Simulation summary

Calculations on CoAgF$_{4}$ (Cmmm) with PBEsol+DMFT (remark: not the ground state) yield a largest lasting magnetic moment of any d shell in the paramagnetic regime of 2.835 μB and a largest instantaneous d-electron local moment of 2.866 μB.
Calculations on a bromine dopant on a sulfur site (site 3 of 3) in ordered MoS$_{1.5}$Se$_{0.5}$ (P$\bar{6}$m2) (1 out of 18) with vdW-DF2 (remark: doubtful) yield a net spin magnetic moment per cell of 0.245 μB and a maximum site-projected spin moment of 0.050 μB.
Calculations on Al$_{5}$Cu$_{2}$(110) surface (I4/mmm) (9.9 Å thick film) with HSE06 yield a D(E) averaged from about 0.2 eV below to about 0.2 eV above E$_{F}$ of 0.322 states/eV per atom.
With r2SCAN, we obtain for Zr$_{2}$YCa$_{3}$N$_{6}$(010) surface (C2/m) (5.0 Å thick film) a WF of 3.69 eV.
Calculations on a phosphorus dopant on a selenium site (site 3 of 5) in Zn$_{6}$Se$_{5}$Te (Cm) (1 out of 15) with r2SCAN yield a cell parameter a of 15.07 Å, a b of 4.001 Å, a lattice parameter c of 9.711 Å, a ⟨d$_{NN}$⟩ (dopant site, 4-fold coordination) of 2.300 Å and a change in average atomic volume of -0.892 %.
Calculations on Cu$_{5}$Mg(100) surface (C2/m) (11.6 Å thick film) with HSEsol yield a calculated electronic band gap of 0.00 eV.
Calculations on a film, in (100) orientation, of Zn$_{2}$Y$_{2}$Ca (~12 Å thick, indexed on the ordered crystal's axes, outermost Y replaced by Sc) with HSE06 yield a WF of 3.43 eV.
Calculations on AuCaSr$_{2}$(010) surface (Pnma) (10.3 Å thick film) with r2SCAN yield a D(E) averaged from about 0.2 eV below to about 0.2 eV above E$_{F}$ of 0.875 states/eV per atom.
Calculations on MoV$_{2}$O$_{6}$(001) surface (P4$_{2}$/mnm) (16.5 Å thick film) with MACE-MPA-0 (machine-learned potential) yield a surface energy per unit area of 1.15 J/m².
Calculations on a boron dopant on a nitrogen site (next to 3 Nb and 3 Zr) in ordered Hf$_{0.5}$Zr$_{0.5}$NbN$_{2}$ (P$\bar{6}$m2) (1 out of 16) with HSE06 yield a D(E) averaged from about 0.4 eV below to about 0.4 eV above E$_{F}$ of 0.307 states/eV per atom.
Calculations on a tantalum dopant on a vanadium site (site 1 of 2) in MoV$_{2}$HfO$_{6}$ (R3) (1 out of 8) with r2SCAN (remark: doubtful) yield a change in average atomic volume of 5.615 %.
With LDA, we obtain for a neutral interstitial oxygen atom in Ag$_{4}$SrGe$_{2}$ (P2/m) (28-atom supercell, elemental reference states) (remark: doubtful: it includes the strain energy of another functional's geometry) a formation energy of -2.43 eV.
Calculations on AlAgZr(100) surface (I4mm) (10.6 Å thick film) with LDA yield a calculated electronic band gap of 0.00 eV.
Calculations on an oxygen dopant on a nitrogen site (site 2 of 2) in Mo$_{4}$N$_{3}$ (Imm2) (with 16.7% oxygen) with PBEsol yield a D(E) averaged from about 0.4 eV below to about 0.4 eV above E$_{F}$ of 0.451 states/eV per atom.
Calculations on Ni5Ga4Al (P4/mmm) with MACE-MPA-0 (machine-learned potential) yield a heat of formation of -0.43 eV atom⁻¹.
Calculations on the (110) surface of Y3CoTe (P21/m) (10.4 Å film) with PBEsol yield a calculated electronic band gap of 0.00 eV.